[DFT (r2SCAN)] Y2ScMgO(100) slab (P4/mmm, no. 123), outermost layer YScO, subsurface YMg: work function Φ = 3.10 eV
[r2SCAN+rVV10 with HSE06 band edges] AsSe2 (C2, no. 5), Se vacancy, Wyckoff position 4c at (0.03, 0.28, 0.93), growth conditions giving the defect its lowest formation energy (remark: further charges may be stable; From another starting structure this defect rearranged the whole cell, so a lower form exists, its energies are upper limits, and its levels may be wrong): formation energy in the +2 charge state with the Fermi level at the valence band maximum = 0.49 eV, formation energy in the +1 charge state with the Fermi level at the valence band maximum = 0.72 eV, formation energy in the 0 charge state with the Fermi level at the valence band maximum = 0.64 eV, formation energy in the -1 charge state with the Fermi level at the valence band maximum = 1.92 eV, formation energy in the -2 charge state with the Fermi level at the valence band maximum = 3.14 eV
[r2SCAN with HSE06 band edges] Ca2HfO4 (Pbam), O vacancy, site 4g at 0.23 0.04 0 (remark: further charges may be stable): (2+/+) charge transition level above the VBM = 3.11 eV, (2+/+) charge transition level below the CBM = 2.36 eV, (+/0) charge transition level above the VBM = 4.04 eV, (+/0) charge transition level below the CBM = 1.42 eV
[r2SCAN+U] tavorite-type iron(III) sulfate fluoride (C2/c, no. 15): calculated bandgap = 2.73 eV